Simulation summary

When a freestanding Hf0.5Zr0.5O2 membrane with (110) faces and 8 cation layers, derived from the polar oIII polymorph (Pca2_1) (P ∥ c, alternating Hf/Zr planes, 1 O_ads (peroxo) per face per 37 Å²) is calculated with HSE06 on r²SCAN+rVV10 geometries (remark: not checked against measurements; the k-mesh can miss a band edge), the average bulk-based EA of the two surfaces is 2.42 eV.